First-principles data

[HSE06 at r2SCAN's lattice] gallium(III) nitride (GaN), vacancy–B defect pair (VN–BGa), charge +3, Cs symmetry: mean distance from B to 3 N neighbours (for the defect's B) = 1.524 Å